DFT results

crystal, symmetry, case, functional, remark, result
"polar orthorhombic ZrO2 whose cation sites are 12.5% Al and 6.25% Si, with 3.12% of the O sites vacant to compensate", -, "stress-free, Zr26Al4Si2O62 SQS supercell, one configuration", GGA-PBEsol, "not checked against measurements; the polar phase is strongly distorted; uncertain, as one strain is very soft", "B_VRH 159 GPa; isotropic aggregate shear modulus, (GV + GR)/2 57 GPa"
As2 Pt2 Sr1, #14, "crystal structure from r²SCAN, cell edges b, c, a in order of increasing length", HSE06 + Boltzmann transport with a constant mean free path, the same calculation in r2SCAN missed its lab check; a component's sign depends on the scattering that is assumed; so anisotropic that a polycrystal's value can lie far from the mean, orientationally averaged weak-field ordinary Hall coefficient at 295 K 0.130 ×10⁻¹⁰ m³/C
electron-impact ion-pair formation from gas-phase WSF4 giving WF4⁺ and S⁻, -, -, B2GP-PLYP-D3(BJ)//ωB97X-D3(BJ), not checked against measurements, thermodynamic energy threshold E_thr at 0 K 12.09 eV
"Ru(0001), with a quarter layer of O in hcp hollows (2×2)", -, "C atom (in C9H9O3Ru; bonded to O and Ru) of the adsorbed product of the step Ru(dmbd)(CO)3 → C9H9O3Ru* + H* (Ru(dmbd)(CO)3 dissociates at a C-H bond of one of the diene's methyls; dmbd = 2,3-dimethylbutadiene), coverage 0.99 per nm²", r2SCAN+rVV10, the product may have lower forms, bond distance R(C–O) 1.14 Å; bond distance R(C–Ru) 1.89 Å; height above the topmost non-hydrogen atom of the adsorbate-free surface 2.6 Å
the gas-phase dissociative ionization e⁻ + SiHCl → SiCl⁺ + H + 2 e⁻, -, -, ωB97M-V//ωB97X-D3(BJ), not checked against measurements, thermodynamic energy threshold E_thr at 0 K 10.26 eV
bare non-crystalline InGaZnO4, -, "C atom (bonded to O and 2 C) of intact adsorbed hexafluoroacetylacetone (enol), adsorbate coverage of 0.86 per nm²", r2SCAN+rVV10, "one small patch, and a learned potential made the glass; at best metastable, as a reacted form is lower; a bond of the surface opens", bond distance R(C–O) 1.33 Å; minimum C–C bond length 1.34 Å; maximum bond distance r_max(C–C) 1.51 Å; height above the topmost non-hydrogen atom of the adsorbate-free surface 1.0 Å
"a single Ru adatom on bare TiN(111), ending in Ti", -, unreacted with the surface, RPBE, the same calculation in r2SCAN+rVV10 missed its lab check; the program warned about an electronic state; the slab's magnetism may be an artefact, adsorption energy relative to the isolated gas-phase atom (positive = exothermic) 5.99 eV
amorphous indium gallium zinc oxide (In:Ga:Zn = 4:2:3 in atomic ratio) with interstitial hydrogen, -, mean of the values at the individual sites, DD-PBE0, "a learned potential made the glass; not checked against measurements; some of its traps are shallow in r2SCAN, and may ionise in a larger cell", "(-1/+1) transition level below the conduction band -0.43 eV; depth of the ε(+1/-1) transition level below the CBM, after any downhill hop at each charge -0.45 eV"